* gas-phase protolysis Ir(acac)(CO)2 + HI → IrI(CO)2 + Hacac, Hacac: acetylacetone (enol), acac: acetylacetonate: ωB97M-V//ωB97X-D3(BJ) (remark: this method missed its lab check on activation energies; the saddle lies below the separated products) singlet TS enthalpy relative to isolated reactants (T = 298 K) 51.6 kJ/mol